## cubic zinc selenide, As_Se
DD-RSH-CAM results
remark: a lower state may be missing; this method missed its lab check on levels
emission width at 300 K (electron capture at charge 0): 0.37 eV

## OH adlayer on the Ir(111) surface, 1.03 nm² cell
RPBE//rev-vdW-DF2 results
remark: lies above a mixture of thinner and denser layers in rev-vdW-DF2
mean formation energy per adsorbate (5.8 per nm², against H2O(g) and H2(g)): 0.44 eV
mean formation energy per adsorbate (7.8 per nm², against H2O(g) and H2(g)): 0.48 eV
mean formation energy per adsorbate (11.6 per nm², against H2O(g) and H2(g)): 0.46 eV
mean formation energy per adsorbate (13.6 per nm², against H2O(g) and H2(g)): 0.48 eV

## neutral Cd atom interacting with a neutral Sb atom in vacuum, lowest electronic state found, spin-unrestricted
scalar-relativistic MP2 results
remark: unlike r2SCAN's
net number of unpaired spins (2.4 Å apart): 3

## zinc-blende InP (F-43m), interstitial B
r2SCAN+rVV10 with HSE06 band edges results
remark: a lower state may be missing
transition level above valence band (+3/+1): 0.34 eV
transition level below conduction band (+3/+1): 1.08 eV
transition level above valence band (+1/0): 1.30 eV
transition level below conduction band (+1/0): 0.11 eV

## silyl-transfer reaction TaF5 + Si2Cl6 → Ta(SiCl3)F4 + SiCl3F in the gas phase
ωB97X-D3(BJ) results
activation entropy at 298 K and 1 bar (from separated reactants, singlet path): -191.6 J/(mol K)
zero-point contribution to the activation enthalpy (from separated reactants, singlet path): 3.6 kJ/mol

## 5-layer stack of WSe2 in AbA BaB CbC BcB CbC stacking, sites lettered from the bottom, anions in capitals
r2SCAN+rVV10 results
remark: not checked against measurements
conduction band minimum relative to the vacuum above (at 0.53 of the way from Γ to K): -3.830 eV
share of the conduction band minimum on layer 1 from the bottom: 4 %
share of the conduction band minimum on layer 2 from the bottom: 14 %
share of the conduction band minimum on layer 3 from the bottom: 33 %
share of the conduction band minimum on layer 4 from the bottom: 35 %
share of the conduction band minimum on layer 5 from the bottom: 14 %

## amorphous MoO3 slab with a surface OH density of 4.1 per nm², modeling the native oxide on molybdenum, reaction O-H* + RuO4 → O-RuO3(OH)*, 1.46 nm² cell, gas at 10 Pa
transition-state theory on optB88-vdW//r2SCAN+rVV10 results
remark: r2SCAN+rVV10 missed its lab check on sticking probabilities; an upper limit; from a constrained structure, not a true saddle; one patch of a glass that a learned potential made; with estimated vibrations
log10 of the rate constant of the reaction from the adsorbed state in s⁻¹ (250 °C): 4.6

## Rh adatom on free-standing graphene with a F-passivated six-atom pore (one ring missing), one F on each of the 6 rim atoms
r2SCAN+rVV10 results
remark: this method missed its lab check; a lower state that displaces an atom of the sheet isn't counted
binding energy (at its deepest site, against the free atom, positive if bound): 1.84 eV
energy relative to bulk Rh (at its deepest site): 3.95 eV
energy relative to an adatom on the pristine sheet (at its deepest site): -0.45 eV

## Si3Ge (P-4m2) with a substitutional In concentration of 7.5×10²⁰/cm³ (2.08% of Si lattice sites), ordered alloy, periodic array of neutral dopants, site beside 2 Si and 2 Ge, at the undoped r2SCAN lattice, site symmetry mm2, no spin-orbit coupling
r²SCAN results
remark: the same calculation in HSE06 missed its lab check; another form is close in energy, and other methods may prefer it
computed change in the band gap on doping (between the host-like band edges): -0.107 eV

## SiH2Cl adsorbed on Si-terminated CoSi2(111) precovered with 6.3 CH2CHCH2 per nm², 1.12 nm² cell
rev-vdW-DF2 results
remark: the surface itself rearranges; the layer rearranges into a higher form than its reference, and a lower one may exist; the search may have missed a lower arrangement of the layer
net Bader charge on the adsorbate: -0.37 e
work function change on adsorption: 0.14 eV
highest harmonic wavenumber of the adsorbate: 2181 cm-1

## gaseous Ag(EtCp)
ωB97M-V//PBE0-D3(BJ) results
ground-state spin multiplicity: 1

## wurtzite GaN (P63mc), interstitial F next to interstitial H, charge 0, Cs symmetry, local vibrational mode: the 6th highest of 8, in a phonon gap
r²SCAN results
remark: its lab check passed, but had no case like this
harmonic wavenumber: 521 cm-1
harmonic wavenumber (D in place of the defect's H): 468 cm-1
harmonic wavenumber (¹⁵N in place of ¹⁴N at an N 1.01 Å from the defect's H): 511 cm-1

## amorphous TiO2 film surface with an areal OH density of 4.1/nm², reaction O-[C4H12NSi]* + Ru(EtCp)2 → O-Ru(EtCp)* + [C4H12NSi]EtCp* (Ru(EtCp)2 = bis(ethylcyclopentadienyl)ruthenium) at a full inhibitor layer of bis(dimethylamino)dimethylsilane (bound by SiMe2(NMe2)2 + H* → SiC4H12N* + C2H7N; 2.0 per nm²), less one molecule per cell,, 1.46 nm² cell
rev-vdW-DF2//r2SCAN+rVV10 results
remark: not checked against measurements; an unconfirmed saddle; one patch of a glass that a learned potential made
transition-state energy (relative to the separated reactants): 2.67 eV
activation barrier (from the adsorbed state): 3.57 eV

## Al-for-Hf substitution in the TaN(001)/a-HfO2/TaN(001) stack, 2.4 Å from the electrode's outer plane at interface 1, at a site bonded to 1 N + 6 O, 8.0×10¹³ per cm²
r²SCAN results
remark: one site in one model; includes another atom's leaving its site
number of Bader electrons that the electrode gains from the defect: 1.20
length of the Al atom's shortest bond, to O: 1.76 Å
Bader charge of the Al atom: 2.55 e

## bare Ge(100), with buckled dimers (p(2×2)), O atom (bonded to H and C, and to Ge of the surface) of intact adsorbed MeOH, coverage 0.78 per nm²
r2SCAN ΔSCF on r2SCAN+rVV10 geometries results
remark: not checked against measurements; less sure, as electrons probably drifted into a level that the hole pulls down
core-level O 1s binding-energy shift (relative to O bonded to H and C in gaseous MeOH): -0.14 eV
final-state (screening) part of the O 1s shift (relative to O bonded to H and C in gaseous MeOH): -3.07 eV

## β-Si3N4(0001) slab terminated by 6.0 NH2 and 6.0 NH per square nanometer of surface, O atom (in CO; bonded to C; accepting an H bond from N) of reacted CO (turned into CH2NO (with NH2 from the slab, on Si)), coverage 0.67 per nm²
HSE06 ΔSCF on r2SCAN+rVV10 geometries results
remark: its lab check passed, but had no case like this; other products may be lower; less sure, as electrons probably drifted into a level that the hole pulls down
core-level O 1s binding energy (from the vacuum level of the adsorbate-free surface, calibrated to one measured line): 534.80 eV